First-principles data

tetragonal ordered LiIn<sub>0.5</sub>Al<sub>0.5</sub>Se<sub>2</sub> (No. 121), neutral antisite In on the Al sublattice, 40-atom cell, from the pure elements | PBEsol+D3 (remark: doubtful: it includes the strain energy of another functional's geometry) | formation enthalpy 0.81 eV
tetragonal MnPdAl<sub>2</sub> (No. 123), neutral antisite Al on the Mn sublattice, 32-atom cell, from the pure elements | DFT-PBEsol | formation enthalpy 0.67 eV
Mg3CuAl3Ge2 (P31m), neutral Al vacancy, 27-atom cell, from the pure elements | DFT (r2SCAN) | formation enthalpy 0.88 eV
tetragonal Zr<sub>2</sub>CuAs<sub>4</sub> (No. 115), neutral antisite Zr on the Cu sublattice, 28-atom cell, from the pure elements | PET-OMat-S (machine-learned potential) | formation enthalpy 0.59 eV
rhombohedral ScZrP<sub>2</sub> (No. 166), neutral vacancy on the Sc sublattice, 52-atom cell, from the pure elements | DFT (r2SCAN) (remark: doubtful) | formation enthalpy 4.12 eV
trigonal MgZn<sub>2</sub>SeTe<sub>2</sub> (No. 156), neutral antisite Zn on the Te sublattice (next to 3 Mg and 1 Zn), 24-atom cell, from the pure elements | LAK (remark: doubtful: it includes the strain energy of another functional's geometry) | formation enthalpy 3.78 eV
HgS (P42/mnm), neutral S vacancy, 32-atom cell, Hg-rich | hybrid DFT (HSE06) (remark: doubtful: it includes the strain energy of another functional's geometry) | formation enthalpy 0.98 eV
hexagonal ZrNbN<sub>2</sub> (No. 186), neutral H interstitial defect, 32-atom cell, from the pure elements | PET-MAD-S 1.6 (machine-learned potential) | formation enthalpy 1.23 eV
trigonal Ta<sub>2</sub>NbWCo<sub>8</sub> (No. 156), neutral C interstitial defect, 36-atom cell, from the pure elements | r2SCAN+rVV10 (remark: doubtful: it includes the strain energy of another functional's geometry) | formation enthalpy 0.77 eV
monoclinic ordered HfGe<sub>0.5</sub>Si<sub>0.5</sub>O<sub>4</sub> (No. 5), neutral vacancy on the Hf sublattice (site 1 of 2), 24-atom cell, from the pure elements | DFT (r2SCAN) | formation enthalpy 17.91 eV
hexagonal Ti<sub>3</sub>Ta<sub>2</sub>Ge<sub>3</sub> (No. 193), neutral vacancy on the Ge sublattice, 32-atom cell, from the pure elements | mBEEF (remark: doubtful: it includes the strain energy of another functional's geometry) | formation enthalpy 3.75 eV
Hf5Ru6Sn (Immm), neutral B interstitial, 24-atom cell, from the pure elements | DFT-PBEsol | formation enthalpy 1.76 eV